First-principles data

The fluorine-gallium pair (F<sub>O</sub>–Ga<sub>Al</sub>) in θ-Al<sub>2</sub>O<sub>3</sub> (#12) (charge 0, spin 1/2, on the Al site with 4 O at a mean 1.77 Å and the O site with 3 Al at a mean 1.83 Å, about Cs symmetry, nucleus: Al with 6 O at 1.82 to 2.02 Å, 3.25 Å from the atom with the most spin, mean of 2 alike) was studied in DD-PBE0 on HSE06 geometries (remark: this charge is never the stable one; the isotropic part lacks core polarization), where its ²⁷Al Fermi contact coupling A<sub>iso</sub> equals 19.8 MHz and its ²⁷Al dipolar hyperfine coupling b (A<sub>∥</sub> = a<sub>iso</sub> + 2b) equals 1.09 MHz.
Within r2SCAN on HSE06 geometries, nitrogen-site antimony (Sb<sub>N</sub>) in wurtzite AlN (#186) (charge -1, spin 1/2, about Cs symmetry, nucleus: Al with 4 N at 1.90 to 1.94 Å, 3.24 Å from the atom with the most spin) (remark: the isotropic part lacks core polarization) is found to have a ²⁷Al Fermi contact coupling A<sub>iso</sub> of 42.1 MHz and a ²⁷Al dipolar hyperfine coupling b (A<sub>∥</sub> = a<sub>iso</sub> + 2b) of 1.13 MHz.